Calculated properties

Calculations on Sn2Pb2S3Se [Pmmm] with DFT (LDA) (remark: doubtful: the cell and its end members may not have kept one structure) yield an energy of mixing ΔE_mix (reference states: Pb4S3Se and Sn4S3Se, both in space group Pmmm) of 10.67 meV per atom.